Calculated properties

We ran r²SCAN+D3(BJ) on monoclinic ordered Al3Te3.5Se0.5 (No. 6) and found that its minimum first-shell coordination distance d_min of Al is 2.527 Å and its distance from Al to its farthest first-shell neighbor is 3.384 Å.
When rhombohedral ordered AlP0.5As0.5 (No. 160) is calculated with hybrid DFT (HSE06), the minimum first-shell coordination distance d_min of Al is 2.370 Å and the distance from Al to its farthest first-shell neighbor is 2.454 Å.
When monoclinic Al5NiRu4 (No. 12) is calculated with DFT (r2SCAN), the minimum first-shell coordination distance d_min of Al is 2.518 Å and the distance from Al to its farthest first-shell neighbor is 3.037 Å.
We ran DFT (r2SCAN) on K2Fe2AlGaH12 (C2) and found that its minimum first-shell coordination distance d_min of Al is 1.789 Å and its distance from Al to its farthest first-shell neighbor is 1.793 Å.
When In2Al3N5 (C2/m) is calculated with DFT (r2SCAN), the minimum first-shell coordination distance d_min of Al is 1.979 Å and the distance from Al to its farthest first-shell neighbor is 2.289 Å.
We ran r²SCAN+rVV10 on monoclinic AlBNP (No. 12) and found that its minimum first-shell coordination distance d_min of Al is 1.876 Å and its distance from Al to its farthest first-shell neighbor is 2.087 Å.
When Cd2Al2SiGeO8F2 (C2) is calculated with hybrid DFT (HSE06), the minimum first-shell coordination distance d_min of Al is 1.835 Å and the distance from Al to its farthest first-shell neighbor is 1.911 Å.
We ran hybrid DFT (HSE06) on monoclinic Al2Ag2S3Te (No. 5) and found that its minimum first-shell coordination distance d_min of Al is 2.265 Å and its distance from Al to its farthest first-shell neighbor is 2.271 Å.
We ran DFT (r2SCAN) on monoclinic W2Al2O7 (No. 12) and found that its minimum first-shell coordination distance d_min of Al is 1.732 Å and its distance from Al to its farthest first-shell neighbor is 1.842 Å.
When In2AlPAs2 (Pm) is calculated with DFT (r2SCAN), the minimum first-shell coordination distance d_min of Al is 2.363 Å and the distance from Al to its farthest first-shell neighbor is 2.555 Å.
We ran DFT (r2SCAN) on monoclinic Al8Rh5Ir (No. 10) and found that its minimum first-shell coordination distance d_min of Al is 2.490 Å and its distance from Al to its farthest first-shell neighbor is 3.110 Å.
We ran DFT (r2SCAN) on monoclinic Al3Ga2O8 (No. 12) and found that its minimum first-shell coordination distance d_min of Al is 1.866 Å and its distance from Al to its farthest first-shell neighbor is 1.954 Å.
When monoclinic AlWO4 (No. 12) is calculated with hybrid DFT (HSE06), the minimum first-shell coordination distance d_min of Al is 1.886 Å and the distance from Al to its farthest first-shell neighbor is 1.912 Å.
We ran DFT (r2SCAN) on monoclinic Al5NbTi6 (No. 10) and found that its minimum first-shell coordination distance d_min of Al is 2.762 Å and its distance from Al to its farthest first-shell neighbor is 3.027 Å.
We ran DFT (r2SCAN) on monoclinic AlGa2P3 (No. 8) and found that its minimum first-shell coordination distance d_min of Al is 2.358 Å and its distance from Al to its farthest first-shell neighbor is 2.376 Å.